| compound | symmetry | system | method | remark | result |
|---|---|---|---|---|---|
| Gd2Ir3Al9 | Cmcm | (110) facet, outermost layer Al, subsurface GdIr2Al5 | r²SCAN | - | outer atoms move out from slab middle (Al) -0.07 Å |
| La2MgNiO6 | R-3 | Ni vacancy | r2SCAN with HSE06 band edges | further charges may be stable | transition level above valence band (+2/+1) 0.83 eV; transition level below conduction band (+2/+1) 1.85 eV; transition level above valence band (+1/0) 0.88 eV; transition level below conduction band (+1/0) 1.80 eV; transition level above valence band (0/-2) 1.36 eV; transition level below conduction band (0/-2) 1.31 eV |
| Zn4Ta2O9 | P-3c1 | (0001) facet, outermost layer Zn, subsurface 3 O | r²SCAN | - | outer atoms move out from slab middle (Zn) -0.74 Å |
| CaAlO(BO3) | Ccc2 | (010) surface, ending in O over Ca | r²SCAN | - | filled surface states above valence top 0.12 eV; tensile surface stress averaged over directions 0.1 N/m |